First-principles data

1. Y₂MnSe₄ (Fd3̄m): DFT-r2SCAN magnetic moment 0.71 μB/atom
2. LaCrOSe2 (C2/m), (010) surface, 5.8 Å film: DFT-HSE06 magnetic moment 0.73 μB/atom
3. Co₃Ni₂ (112̄0) surface (R3̄m), 7.3 Å thick: DFT-r2SCAN magnetic moment 1.42 μB/atom
4. NbVAs₂Te₂ (C2/c): MS-PBEl magnetic moment 0.27 μB/atom
5. Fe₂IrRh₃Pt₃ (Cm): DFT (LDA) (remark: not the ground state) magnetic moment 0.64 μB/atom
6. Fe2PtPd (P4/mmm), (110) surface, 7.6 Å film: DFT-r2SCAN magnetic moment 1.78 μB/atom
7. Ti2GaN, (11-20) film, about 9 Å thick (on the ordered crystal's own axes), with Hf for the outermost Ti: DFT (LDA) magnetic moment 0.00 μB/atom
8. MnAu₄Ag (P4/mmm): DFT-r2SCAN (remark: not the ground state) magnetic moment 0.74 μB/atom
9. FeCoNi₂ (Pm): r²SCAN+rVV10 magnetic moment 1.51 μB/atom
10. CrTi₂Te₄ (1 1 0) surface (C2/m), 7.2 Å thick: TASK magnetic moment 0.86 μB/atom
11. Mn2Co2SiGe (P-6m2), (11-20) surface, 4.0 Å film: DFT-HSE06 magnetic moment 1.85 μB/atom
12. Ni₅Ge (1 0 0) surface (C2/m), 7.4 Å thick: DFT-PBEsol magnetic moment 0.25 μB/atom